Computed values

YGaN₂ (P3m1), (11-20) surface plane, 3.5 Å slab
functional: DFT (r2SCAN)
theoretical Eg^dir: 2.001 eV

In₂Al₂PSb₃ (Cm), (0 1 0) surface plane, 6.6 Å slab
functional: DFT (LDA)
theoretical electronic band gap: 0.31 eV

HfCuZn (P31m), Cd substitutional on Cu (next to 6 Hf and 3 Zn), 1 out of 9
functional: DFT (r2SCAN)
a-axis lattice constant: 6.766 angstrom
c-axis lattice parameter: 3.626 angstrom
average bond length at the dopant site (9 nearest neighbors): 2.780 angstrom
change in cell volume per atom: 2.344 %

Mg2Cu4Si2S2SbTe5 (P1), middle pair
functional: r²SCAN+D4+SOC
remark: doubtful: it includes the strain energy of another functional's geometry
binding energy Eb of the defect pair (negative for attraction): -0.022 eV

Si₂GeSn (Fmm2)
functional: hybrid DFT (HSE06)
theoretical electronic band gap: 0.39 eV

Ca₄SnP (P4/mmm), (1 0 1) surface plane, 4.1 Å slab
functional: DFT (r2SCAN)
WF: 2.20 eV

Ti₆C₅ (C2/m), (1 1 0) surface plane, 8.7 Å slab
functional: DFT-PBEsol
surface energy σ: 2.98 J m⁻²

GeSiC (P-3m1)
functional: vdW-DF-cx
average DOS within approximately ±0.4 eV of the Fermi level: 0.105 states/eV per atom

K₄H₃F (Pm-3m), neutral vacancy on the K sublattice (next to 2 F and 4 H), 32 atoms per supercell
functional: TASK
net spin magnetic moment per cell: 0.999 μB
highest spin moment of any atom: 0.059 μB

CuCo₂Te₄ (I4₁/amd), neutral Cu-on-Co antisite defect, 28 atoms per supercell
functional: DFT-PBEsol
average DOS within approximately ±0.4 eV of the Fermi level: 0.505 states/eV per atom

HfTi₃C₂N₂ (P4/mmm), neutral C-on-N antisite defect (next to 6 Ti), 32 atoms per supercell
functional: vdW-DF3-opt2
average DOS within approximately ±0.4 eV of the Fermi level: 0.297 states/eV per atom

ZnGePAs (I2₁2₁2₁), Si substitutional on Ge, 1 out of 8
functional: DFT (r2SCAN)
theoretical widest gap in the density of states around EF: 1.208 eV
theoretical energy gap between occupied and unoccupied states: 1.208 eV

Pt₄Mg₅Ga (C2/m)
functional: r²SCAN+SOC
theoretical electronic band gap: 0.00 eV

Cu₂ZnGeTe₄ (I-4), In substitutional on Ge, 1 out of 5
functional: DFT (r2SCAN)
remark: doubtful
energy of substitution: -0.99 eV

Zr2TiS3Se3, Ta substituting for Zr (next to 3 S and 3 Se) in a sheet, 1 in 6
functional: DFT-PBEsol
WF: 5.40 eV

MoMnGaN (P-3m1), neutral Mn-on-Ga antisite defect, 32 atoms per supercell
functional: PBEsol+DMFT
largest paramagnetic-state d-shell local moment at long times: 3.476 μB
max. d-shell μ_inst: 3.646 μB